- Si vacancy near the SiO$_2$ interface on both polar faces of 4H-SiC (model 4), 6.4 Å deep in 4H-SiC from interface 2, SiO$_2$ on the (000$\bar{1}$) C face, 4-fold C-coordinated site: DFT-HSE06 (remark: one site in one model; this method missed its lab check) C$\bar{1}$3 Fermi contact hyperfine constant A$_{iso}$ of the most spin-polarized atom, charge state -3 131.6 MHz